Computed values

| crystal | case | method | remark | result |
|---|---|---|---|---|
| amorphous Al<sub>2</sub>O<sub>3</sub> with 7.2 OH/nm² | reaction [C2H5O]* + Mo(NtBu)2(NMe2)2 → NMe2* + [C2H5O]Mo(NtBu)2(NMe2) (Mo(NtBu)2(NMe2)2 = bis(tert-butylimido)bis(dimethylamido)molybdenum) at a full inhibitor layer of ethanol (bound by EtOH + OH* → C2H5O* + H2O; 5.4 per nm²), less one molecule per cell,, 1.11 nm² slab cell, gas phase at 10 Pa | transition-state theory on optB88-vdW//r²SCAN+rVV10 | not checked against measurements; crowded by its periodic images; from a constrained structure, not a true saddle; one patch of a glass that a learned potential made; the constraint may raise the top; the slab has a lower form; with estimated vibrations | Arrhenius activation energy of the reaction from the adsorbed state at 250 °C 1.82 eV; log10 of the surface reaction rate constant relative to the adsorbed state, k in s⁻¹, T = 250 °C -9.5 |
| model SiOCH: methylated a-SiO<sub>2</sub>, 2.8 Si-CH<sub>3</sub> nm⁻², 1.4 OH nm⁻² | reaction O-H* + Ru(EtCp)2 → O-Ru(EtCp)* + EtCpH (Ru(EtCp)2 = bis(ethylcyclopentadienyl)ruthenium) at a full inhibitor layer of (dimethylamino)trimethylsilane (bound by SiMe3(NMe2) + H* → SiC3H9* + C2H7N; 0.7 per nm²), 1.45 nm² slab cell, gas phase at 10 Pa | transition-state theory on optB88-vdW//r²SCAN+rVV10 | not checked against measurements; one patch of a glass that a learned potential made; the slab may have a lower form; with estimated vibrations | Arrhenius activation energy of the reaction from the adsorbed state at 250 °C 2.22 eV; log10 of the surface reaction rate constant relative to the adsorbed state, k in s⁻¹, T = 250 °C -8.2; log10 of the reverse rate constant in s⁻¹ at 250 °C 7.6; k<sub>B</sub> T² d ln k<sub>des</sub>/dT for the gaseous product at 250 °C 1.38 eV; base-10 logarithm of the product desorption rate constant in s⁻¹ at 250 °C 5.9; log10 of the fraction of impinging molecules that react at 250 °C -19.7 |
| pristine W(110) | reaction Mo(C6H6)2 → C12H11Mo* + H* (by C-H scission) at a full inhibitor layer of (dimethylamino)trimethylsilane (bound by SiMe3(NMe2) → SiC5H14N* + ½ H2; 2.0 per nm²), less one molecule per cell,, 1.48 nm² slab cell, gas phase at 10 Pa | transition-state theory on r²SCAN+rVV10 | not checked against measurements; with estimated vibrations | Arrhenius activation energy of the reaction from the adsorbed state at 250 °C 0.10 eV; log10 of the attempt frequency for reaction from the adsorbed state in s⁻¹ at 250 °C 13.1; log10 of the surface reaction rate constant relative to the adsorbed state, k in s⁻¹, T = 250 °C 12.1; log10 of the reverse rate constant in s⁻¹ at 250 °C 7.9 |
| bare Cu(111) | reaction Ti(NMe2)4 → C8H23N4Ti* + H* (by C-H scission; Ti(NMe2)4 = tetrakis(dimethylamido)titanium), 0.88 nm² cell, gas at 10 Pa | transition-state theory on r²SCAN+rVV10 | this method missed its lab check on sticking probabilities; crowded by its periodic images; with estimated vibrations | Arrhenius activation energy of the reaction from the adsorbed state at 250 °C 0.81 eV; log10 of the attempt frequency for reaction from the adsorbed state in s⁻¹ at 250 °C 13.6; log10 of the surface reaction rate constant relative to the adsorbed state, k in s⁻¹, T = 250 °C 5.8; log10 of the reverse rate constant in s⁻¹ at 250 °C 8.4; log10 of the fraction of impinging molecules that react at 250 °C -2.0 |
| pristine Ru(0001) | reaction Ru(EtCp)(NC4H4) → Ru(EtCp)* + NC4H4* (Ru(EtCp)(NC4H4) = (ethylcyclopentadienyl)(pyrrolyl)ruthenium) at a full inhibitor layer of aniline (bound by aniline → C6H6N* + ½ H2; 1.9 per nm²), less one molecule per cell,, 1.57 nm² slab cell, gas phase at 10 Pa | transition-state theory on rev-vdW-DF2//r²SCAN+rVV10 | not checked against measurements; with estimated vibrations | Arrhenius activation energy of the reaction from the adsorbed state at 250 °C 0.82 eV; log10 of the surface reaction rate constant relative to the adsorbed state, k in s⁻¹, T = 250 °C 5.2; log10 of the reverse rate constant in s⁻¹ at 250 °C 11.2; log10 of the site-normalised forward rate (s⁻¹) at 250 °C, reverse step neglected 4.1 |
| clean TiN(100) surface | reaction MoF6 → MoF5* + F*, 1.16 nm² slab cell, gas phase at 10 Pa | transition-state theory on r²SCAN+rVV10 | this method missed its lab check on sticking probabilities; a structure isn't fully relaxed; the path was followed in a higher electronic state | Arrhenius activation energy of the reaction from the adsorbed state at 250 °C 0.37 eV; log10 of the attempt frequency for reaction from the adsorbed state in s⁻¹ at 250 °C 13.3; log10 of the surface reaction rate constant relative to the adsorbed state, k in s⁻¹, T = 250 °C 9.7; log10 of the reverse rate constant in s⁻¹ at 250 °C -12.1; log10 of the fraction of impinging molecules that react at 250 °C 0.0 |
| amorphous HfO2 with 6.7 OH per nm² | reaction [C4H10O3P]H* + HfI4 → [C4H10O3P]HfI3* + HI at a full inhibitor layer of butylphosphonic acid (bound by BuPO3H2 + OH* → PC4H10O3* + H2O; 3.3 per nm²), 1.19 nm² cell, gas at 10 Pa | transition-state theory on rev-vdW-DF2//r²SCAN+rVV10 | not checked against measurements; from a constrained structure, not a true saddle; one patch of a glass that a learned potential made; the top may be a constrained point on the way into the layer; with estimated vibrations | Arrhenius activation energy of the reaction from the adsorbed state at 250 °C 0.37 eV; log10 of the surface reaction rate constant relative to the adsorbed state, k in s⁻¹, T = 250 °C 8.5; log10 of the reverse rate constant in s⁻¹ at 250 °C 8.4; log10 of the fraction of impinging molecules that react at 250 °C -5.3 |
| amorphous Ta<sub>2</sub>O<sub>5</sub> with 4.7 OH/nm² | reaction [C2H5O]* + Ru(tmm)(CO)3 → [C2H5O]Ru(tmm)(CO)2* + CO (Ru(tmm)(CO)3 = tricarbonyl(trimethylenemethane)ruthenium) at a full inhibitor layer of ethanol (bound by EtOH + OH* → C2H5O* + H2O; 4.7 per nm²), 1.27 nm² slab cell, gas phase at 10 Pa | transition-state theory on ωB97M-V//r²SCAN+rVV10 | not checked against measurements; from a constrained structure, not a true saddle; one patch of a glass that a learned potential made; the slab has a lower form; the true top may be higher; with estimated vibrations | Arrhenius activation energy of the reaction from the adsorbed state at 250 °C 2.06 eV; log10 of the surface reaction rate constant relative to the adsorbed state, k in s⁻¹, T = 250 °C -7.1; log10 of the fraction of impinging molecules that react at 250 °C -20.2 |
| amorphous Si3N4 with 4.3 NH2 and 4.3 NH per nm², carrying the product of RuO4 → RuO4* (with new covalent bonds) | reaction RuO2(μ-O)2* + H2 → (RuO2(μ-O)2·H2)* (with its H-H bond parted), 1.16 nm² slab cell, gas phase at 10 Pa | transition-state theory on r²SCAN+rVV10 | not checked against measurements; a spin crossing wasn't calculated; its edge-sharing tetrahedra may be unusually reactive; one patch of a glass that a learned potential made; the precursor's own reaction is doubtful; the slab has a lower form | Arrhenius activation energy of the reaction from the adsorbed state at 250 °C 0.69 eV; log10 of the attempt frequency for reaction from the adsorbed state in s⁻¹ at 250 °C 10.3; log10 of the surface reaction rate constant relative to the adsorbed state, k in s⁻¹, T = 250 °C 3.7; log10 of the reverse rate constant in s⁻¹ at 250 °C -11.9; log10 of the fraction of impinging molecules that react at 250 °C -9.3 |
| m-ZrO<sub>2</sub>(-111) hydroxylated with 4.5 bridging OH nm⁻² | reaction C4H9S* + H2 → BuSH + H* at a full inhibitor layer of butanethiol (bound by BuSH + OH* → C4H9S* + H2O; 3.0 per nm²), 1.33 nm² slab cell, gas phase at 10 Pa | transition-state theory on ωB97M-V//r²SCAN+rVV10 | r2SCAN+rVV10 missed its lab check on layers' densities and losses; a higher saddle may lie on the way; the reference surface relaxed to a lower form; the surface rearranged as it relaxed | Arrhenius activation energy of the reaction from the adsorbed state at 250 °C 0.78 eV; log10 of the surface reaction rate constant relative to the adsorbed state, k in s⁻¹, T = 250 °C 4.8; log10 of the reverse rate constant in s⁻¹ at 250 °C 12.1; log10 of the fraction of impinging molecules that react at 250 °C -15.1 |
| bare C54-phase TiSi<sub>2</sub>(001) | reaction C3H9Si* + H2O → C3H10Si + OH* at a full inhibitor layer of (dimethylamino)trimethylsilane (bound by SiMe3(NMe2) → SiC3H9* + C2H6N*; 1.3 per nm²), 1.57 nm² slab cell, gas phase at 10 Pa | transition-state theory on rev-vdW-DF2//r²SCAN+rVV10 | r2SCAN+rVV10 missed its lab check on layers' densities and losses; the slab has a lower form; with estimated vibrations | Arrhenius activation energy of the reaction from the adsorbed state at 250 °C 0.42 eV; log10 of the surface reaction rate constant relative to the adsorbed state, k in s⁻¹, T = 250 °C 8.2; log10 of the reverse rate constant in s⁻¹ at 250 °C 3.2; log10 of the fraction of impinging molecules that react at 250 °C -2.2 |
| pristine Mo(110) | reaction [O]* + Mo(CO)6 → [O]Mo(CO)5* + CO at a full inhibitor layer of butanoic acid (bound by nPrCOOH → C4H7O* + O* + ½ H2; 3.9 per nm²), 1.54 nm² slab cell, gas phase at 10 Pa | transition-state theory on rev-vdW-DF2//r²SCAN+rVV10 | not checked against measurements; an unconfirmed saddle; with estimated vibrations | Arrhenius activation energy of the reaction from the adsorbed state at 250 °C 1.81 eV; log10 of the surface reaction rate constant relative to the adsorbed state, k in s⁻¹, T = 250 °C -8.5; log10 of the reverse rate constant in s⁻¹ at 250 °C 6.6; log10 of the fraction of impinging molecules that react at 250 °C -22.4 |